[HSEsol] CaYIr2Ga (space group Imm2), (100) surface, 10.1 Å film: theoretical band gap = 0.00 eV
[r²SCAN] Ag3MgCa2 (space group #164), Hf incorporated on the Ca sublattice (Hf_Ca) (site 2 of 3), 1 in every 12 substituted: substitution energy = 0.88 eV
[LDA] HfTe3Se (space group Ama2): density of states within about 0.4 eV of the Fermi level = 0.249 states/eV per atom
[r²SCAN] Y5Sc3As4P4 (space group C2/m): volume = 22.3 Å³ per atom
[r2SCAN+rVV10] Au2TlRbI4 (space group #23), (010)-oriented surface, 8.5 Å thick layer: electron affinity = 3.06 eV
[GGA-PBEsol] LiAlSi2O6 (space group C2/c), (001) surface, 7.4 Å film: ionization potential = 6.23 eV
[MS-B86bl] NbVGe2Sb2 (space group P4mm), neutral Nb vacancy, 24-atom cell: density of states within about 0.4 eV of the Fermi level = 0.371 states/eV per atom
[r²SCAN] NbTl2CsTe2Se2 (space group #42) (remark: doubtful): mean electron mass = 0.60 electron masses
[GGA-PBEsol] V2Ta3C5, (100) thin film, approx. thickness: 9 Å, orientation: {211} (parent cubic basis), substitution: Nb for outermost Ta: density of states within about 0.2 eV of the Fermi level = 0.396 states/eV per atom
[r2SCAN+D3(BJ)] Zr2SeTe2S (space group #8): shear modulus (Hill average) = 19.75 GPa, Young's modulus (Hill average) = 48.15 GPa, energy of mixing from Zr2SeTe3 and Zr2SeS3 in the Pm structure = 2.126 meV/atom, Poisson's ratio (Hill average) = 0.219
[OFR2] Ti3Ge (space group #223), neutral Ti on the Ge site (Ti_Ge), 32-atom supercell: density of states within about 0.4 eV of the Fermi level = 1.325 states/eV per atom
[HISS] Al5Ga3As4Sb4 (space group #160), Si incorporated on the Sb sublattice (Si_Sb) (site 4 of 4), 1 in every 12 substituted (remark: doubtful): net spin moment of the cell = 0.000 μB, largest spin moment on one atom = 0.049 μB